compound & space group & system & functional & remark & result \\
\hline
tetragonal zirconium trialuminide & - & (100) top surface, current in that plane and perpendicular to [010], single crystal with fully diffuse surfaces, D023 structure & r2SCAN + a Boltzmann size-effect model & not checked against measurements; its bulk resistivity comes from a calculation that missed its lab check & square-wire resistivity at 295 K (5 nm wide) 90.6 μΩ cm; square-wire resistivity at 295 K (10 nm wide) 53.7 μΩ cm; square-wire resistivity at 295 K (20 nm wide) 34.5 μΩ cm \\
orthorhombic TiNi2Cu & Pmmn, #59 & averaged over orientations, single crystal with fully diffuse surfaces, with the a axis shorter than b & PBEsol + a Boltzmann size-effect model & not checked against measurements; its bulk resistivity comes from a calculation that missed its lab check & square-wire resistivity at 295 K (5 nm wide) 45.6 μΩ cm; square-wire resistivity at 295 K (10 nm wide) 31.0 μΩ cm; square-wire resistivity at 295 K (20 nm wide) 23.6 μΩ cm; square-wire resistivity at 295 K (50 nm wide) 19.3 μΩ cm \\
LaPd & Cmcm & (011) top surface, current in that plane and perpendicular to [100], single crystal with fully diffuse surfaces & r2SCAN + a Boltzmann size-effect model & not checked against measurements; its bulk resistivity comes from a calculation that missed its lab check & square-wire resistivity at 295 K (5 nm wide) 59.5 μΩ cm; square-wire resistivity at 295 K (10 nm wide) 43.3 μΩ cm; square-wire resistivity at 295 K (20 nm wide) 35.5 μΩ cm \\
OsSi & Pm-3m & (111) top surface, current along [10-1], single crystal with fully diffuse surfaces & r2SCAN + a Boltzmann size-effect model & not checked against measurements; its bulk resistivity comes from a calculation that missed its lab check & square-wire resistivity at 295 K (5 nm wide) 39.4 μΩ cm; square-wire resistivity at 295 K (10 nm wide) 22.4 μΩ cm; square-wire resistivity at 295 K (20 nm wide) 13.7 μΩ cm \\
tetragonal Cu2As & P4/nmm, #129 & (101) top surface, current in that plane and perpendicular to [010], single crystal with fully diffuse surfaces & r2SCAN + a Boltzmann size-effect model & not checked against measurements; its bulk resistivity comes from a calculation that missed its lab check & square-wire resistivity at 295 K (5 nm wide) 39.8 μΩ cm; square-wire resistivity at 295 K (10 nm wide) 27.8 μΩ cm; square-wire resistivity at 295 K (20 nm wide) 21.6 μΩ cm \\
orthorhombic Ni3Sb & - & (110) top surface, current along [001], single crystal with fully diffuse surfaces, with the a axis shorter than b & r2SCAN + a Boltzmann size-effect model & not checked against measurements; its bulk resistivity comes from a calculation that missed its lab check & square-wire resistivity at 295 K (5 nm wide) 29.6 μΩ cm; square-wire resistivity at 295 K (10 nm wide) 20.3 μΩ cm; square-wire resistivity at 295 K (20 nm wide) 15.7 μΩ cm \\
β-brass (CuZn) & - & averaged over orientations, single crystal with fully diffuse surfaces & PBEsol + a Boltzmann size-effect model & not checked against measurements; its bulk resistivity comes from a calculation that missed its lab check & square-wire resistivity at 295 K (5 nm wide) 18.0 μΩ cm; square-wire resistivity at 295 K (10 nm wide) 11.0 μΩ cm; square-wire resistivity at 295 K (20 nm wide) 7.51 μΩ cm; square-wire resistivity at 295 K (50 nm wide) 5.41 μΩ cm \\
2H Cu3Al martensite & - & (001) top surface, current along [100], single crystal with fully diffuse surfaces, with the a axis shorter than b & r2SCAN + a Boltzmann size-effect model & not checked against measurements; its bulk resistivity comes from a calculation that missed its lab check & square-wire resistivity at 295 K (5 nm wide) 18.8 μΩ cm; square-wire resistivity at 295 K (10 nm wide) 11.1 μΩ cm; square-wire resistivity at 295 K (20 nm wide) 7.14 μΩ cm \\
MoPt & Pmma & (011) top surface, current along [100], single crystal with fully diffuse surfaces & r2SCAN + a Boltzmann size-effect model & not checked against measurements; its bulk resistivity comes from a calculation that missed its lab check & square-wire resistivity at 295 K (5 nm wide) 26.9 μΩ cm; square-wire resistivity at 295 K (10 nm wide) 21.6 μΩ cm; square-wire resistivity at 295 K (20 nm wide) 18.8 μΩ cm \\
beta-LiPb & Pm-3m & (001) top surface, current in that plane and perpendicular to [100], single crystal with fully diffuse surfaces & PBEsol + a Boltzmann size-effect model & not checked against measurements; its bulk resistivity comes from a calculation that missed its lab check; the phonons aren't converged; the lattice has imaginary phonons at 295 K in one or more functionals & square-wire resistivity at 295 K (5 nm wide) 20.7 μΩ cm; square-wire resistivity at 295 K (10 nm wide) 16.6 μΩ cm; square-wire resistivity at 295 K (20 nm wide) 14.6 μΩ cm \\
hexagonal tungsten carbide & P-6m2, #187 & (0001) top surface, current along [11-20], single crystal with fully diffuse surfaces & r2SCAN + a Boltzmann size-effect model & not checked against measurements; its bulk resistivity comes from a calculation that missed its lab check & square-wire resistivity at 295 K (5 nm wide) 53.9 μΩ cm; square-wire resistivity at 295 K (10 nm wide) 34.2 μΩ cm; square-wire resistivity at 295 K (20 nm wide) 23.6 μΩ cm \\
alpha-tungsten & - & averaged over orientations, single crystal with fully diffuse surfaces & r2SCAN+SOC + a Boltzmann size-effect model & not checked against measurements & square-wire resistivity at 295 K (5 nm wide) 25.3 μΩ cm; square-wire resistivity at 295 K (10 nm wide) 15.4 μΩ cm; square-wire resistivity at 295 K (20 nm wide) 10.3 μΩ cm; square-wire resistivity at 295 K (50 nm wide) 7.24 μΩ cm \\
L11 PtCu & R-3m & averaged over orientations, single crystal with fully diffuse surfaces & r2SCAN+SOC + a Boltzmann size-effect model & not checked against measurements; its bulk resistivity comes from a calculation that missed its lab check & square-wire resistivity at 295 K (5 nm wide) 26.6 μΩ cm; square-wire resistivity at 295 K (10 nm wide) 15.5 μΩ cm; square-wire resistivity at 295 K (20 nm wide) 9.92 μΩ cm; square-wire resistivity at 295 K (50 nm wide) 6.54 μΩ cm \\
B2 LuPd & - & averaged over orientations, single crystal with fully diffuse surfaces & r2SCAN+SOC + a Boltzmann size-effect model & not checked against measurements; its bulk resistivity comes from a calculation that missed its lab check & square-wire resistivity at 295 K (5 nm wide) 25.8 μΩ cm; square-wire resistivity at 295 K (10 nm wide) 16.7 μΩ cm; square-wire resistivity at 295 K (20 nm wide) 12.2 μΩ cm; square-wire resistivity at 295 K (50 nm wide) 9.68 μΩ cm \\
CrB-type yttrium monosilicide & - & (011) top surface, current along [100], single crystal with fully diffuse surfaces & r2SCAN + a Boltzmann size-effect model & not checked against measurements; its bulk resistivity comes from a calculation that missed its lab check & square-wire resistivity at 295 K (5 nm wide) 225 μΩ cm; square-wire resistivity at 295 K (10 nm wide) 147 μΩ cm; square-wire resistivity at 295 K (20 nm wide) 109 μΩ cm \\
D022 TaNi3 & I4/mmm & averaged over orientations, single crystal with fully diffuse surfaces & PBEsol + a Boltzmann size-effect model & not checked against measurements; its bulk resistivity comes from a calculation that missed its lab check & square-wire resistivity at 295 K (5 nm wide) 36.8 μΩ cm; square-wire resistivity at 295 K (10 nm wide) 23.1 μΩ cm; square-wire resistivity at 295 K (20 nm wide) 16.1 μΩ cm; square-wire resistivity at 295 K (50 nm wide) 12.0 μΩ cm \\
Li & Fm-3m & (001) top surface, current in that plane and perpendicular to [110], single crystal with fully diffuse surfaces & r2SCAN + a Boltzmann size-effect model & not checked against measurements & square-wire resistivity at 295 K (5 nm wide) 26.5 μΩ cm; square-wire resistivity at 295 K (10 nm wide) 17.8 μΩ cm; square-wire resistivity at 295 K (20 nm wide) 13.3 μΩ cm \\
D022-TiGa3 & I4/mmm & (101) top surface, current in that plane and perpendicular to [010], single crystal with fully diffuse surfaces & r2SCAN + a Boltzmann size-effect model & not checked against measurements; its bulk resistivity comes from a calculation that missed its lab check & square-wire resistivity at 295 K (5 nm wide) 41.8 μΩ cm; square-wire resistivity at 295 K (10 nm wide) 26.9 μΩ cm; square-wire resistivity at 295 K (20 nm wide) 19.4 μΩ cm \\
orthorhombic Al3Ni & Pnma, #62 & (110) top surface, current in that plane and perpendicular to [001], single crystal with fully diffuse surfaces & r2SCAN + a Boltzmann size-effect model & not checked against measurements; its bulk resistivity comes from a calculation that missed its lab check & square-wire resistivity at 295 K (5 nm wide) 46.0 μΩ cm; square-wire resistivity at 295 K (10 nm wide) 29.4 μΩ cm; square-wire resistivity at 295 K (20 nm wide) 21.0 μΩ cm \\
orthorhombic lutetium monosilicide (LuSi) & Cmcm, #63 & (001) top surface, current in that plane and perpendicular to [100], single crystal with fully diffuse surfaces & r2SCAN + a Boltzmann size-effect model & not checked against measurements; its bulk resistivity comes from a calculation that missed its lab check & square-wire resistivity at 295 K (5 nm wide) 115 μΩ cm; square-wire resistivity at 295 K (10 nm wide) 70.9 μΩ cm; square-wire resistivity at 295 K (20 nm wide) 49.4 μΩ cm \\
hexagonal hafnium lead carbide (Hf2PbC) & P6_3/mmc, #194 & (10-11) top surface, current in that plane and perpendicular to [-12-10], single crystal with fully diffuse surfaces & r2SCAN + a Boltzmann size-effect model & not checked against measurements; its bulk resistivity comes from a calculation that missed its lab check & square-wire resistivity at 295 K (5 nm wide) 131 μΩ cm; square-wire resistivity at 295 K (10 nm wide) 90.3 μΩ cm; square-wire resistivity at 295 K (20 nm wide) 69.9 μΩ cm \\
θ-TaN & P-6m2 & (10-10) top surface, current along [0001], single crystal with fully diffuse surfaces & r2SCAN + a Boltzmann size-effect model & not checked against measurements; its bulk resistivity comes from a calculation that missed its lab check & square-wire resistivity at 295 K (5 nm wide) 867 μΩ cm; square-wire resistivity at 295 K (10 nm wide) 471 μΩ cm; square-wire resistivity at 295 K (20 nm wide) 268 μΩ cm \\
S-Al2CuMg & - & (100) top surface, current in that plane and perpendicular to [001], single crystal with fully diffuse surfaces & r2SCAN + a Boltzmann size-effect model & not checked against measurements; its bulk resistivity comes from a calculation that missed its lab check & square-wire resistivity at 295 K (5 nm wide) 35.5 μΩ cm; square-wire resistivity at 295 K (10 nm wide) 22.8 μΩ cm; square-wire resistivity at 295 K (20 nm wide) 15.8 μΩ cm \\
NiSi & Pmmn & (101) top surface, current in that plane and perpendicular to [010], single crystal with fully diffuse surfaces, with the a axis shorter than b & r2SCAN + a Boltzmann size-effect model & not checked against measurements; its bulk resistivity comes from a calculation that missed its lab check & square-wire resistivity at 295 K (5 nm wide) 31.7 μΩ cm; square-wire resistivity at 295 K (10 nm wide) 20.0 μΩ cm; square-wire resistivity at 295 K (20 nm wide) 14.0 μΩ cm \\
hexagonal YNi4B & P6/mmm, #191 & (10-11) top surface, current in that plane and perpendicular to [-12-10], single crystal with fully diffuse surfaces & r2SCAN + a Boltzmann size-effect model & not checked against measurements; its bulk resistivity comes from a calculation that missed its lab check & square-wire resistivity at 295 K (5 nm wide) 44.0 μΩ cm; square-wire resistivity at 295 K (10 nm wide) 29.3 μΩ cm; square-wire resistivity at 295 K (20 nm wide) 21.9 μΩ cm \\
NbAu2 & P6/mmm & (10-11) top surface, current along [-12-10], single crystal with fully diffuse surfaces & PBEsol + a Boltzmann size-effect model & not checked against measurements; its bulk resistivity comes from a calculation that missed its lab check; the phonons aren't converged; the lattice has imaginary phonons at 295 K in one or more functionals & square-wire resistivity at 295 K (5 nm wide) 74.6 μΩ cm; square-wire resistivity at 295 K (10 nm wide) 50.0 μΩ cm; square-wire resistivity at 295 K (20 nm wide) 37.1 μΩ cm \\
orthorhombic MgAlSi & Pnma, #62 & (101) top surface, current along [010], single crystal with fully diffuse surfaces & r2SCAN + a Boltzmann size-effect model & not checked against measurements; its bulk resistivity comes from a calculation that missed its lab check & square-wire resistivity at 295 K (5 nm wide) 24.2 μΩ cm; square-wire resistivity at 295 K (10 nm wide) 16.5 μΩ cm; square-wire resistivity at 295 K (20 nm wide) 12.3 μΩ cm \\
YPd2Si2 & I4/mmm & (101) top surface, current in that plane and perpendicular to [010], single crystal with fully diffuse surfaces & r2SCAN + a Boltzmann size-effect model & not checked against measurements; its bulk resistivity comes from a calculation that missed its lab check & square-wire resistivity at 295 K (5 nm wide) 23.6 μΩ cm; square-wire resistivity at 295 K (10 nm wide) 17.0 μΩ cm; square-wire resistivity at 295 K (20 nm wide) 13.6 μΩ cm \\
hexagonal LuRh3B2 & P6/mmm, #191 & (10-10) top surface, current in that plane and perpendicular to [0001], single crystal with fully diffuse surfaces & r2SCAN + a Boltzmann size-effect model & not checked against measurements; its bulk resistivity comes from a calculation that missed its lab check & square-wire resistivity at 295 K (5 nm wide) 174 μΩ cm; square-wire resistivity at 295 K (10 nm wide) 130 μΩ cm; square-wire resistivity at 295 K (20 nm wide) 108 μΩ cm \\
Cu2Sb & P4/nmm & averaged over orientations, single crystal with fully diffuse surfaces & r2SCAN+SOC + a Boltzmann size-effect model & not checked against measurements; its bulk resistivity comes from a calculation that missed its lab check & square-wire resistivity at 295 K (5 nm wide) 34.0 μΩ cm; square-wire resistivity at 295 K (10 nm wide) 21.9 μΩ cm; square-wire resistivity at 295 K (20 nm wide) 15.8 μΩ cm; square-wire resistivity at 295 K (50 nm wide) 12.2 μΩ cm \\
hexagonal LuIr3B2 & P6/mmm, #191 & (10-11) top surface, current in that plane and perpendicular to [-12-10], single crystal with fully diffuse surfaces & RPBE + a Boltzmann size-effect model & not checked against measurements; its bulk resistivity comes from a calculation that missed its lab check; the phonons aren't converged; the lattice has imaginary phonons at 295 K in one or more functionals & square-wire resistivity at 295 K (5 nm wide) 147 μΩ cm; square-wire resistivity at 295 K (10 nm wide) 117 μΩ cm; square-wire resistivity at 295 K (20 nm wide) 102 μΩ cm \\
hcp rhenium & - & averaged over orientations, single crystal with fully diffuse surfaces & r2SCAN+SOC + a Boltzmann size-effect model & not checked against measurements; the lattice has imaginary phonons at 295 K in one or more functionals & square-wire resistivity at 295 K (5 nm wide) 32.0 μΩ cm; square-wire resistivity at 295 K (10 nm wide) 23.8 μΩ cm; square-wire resistivity at 295 K (20 nm wide) 19.7 μΩ cm; square-wire resistivity at 295 K (50 nm wide) 17.3 μΩ cm \\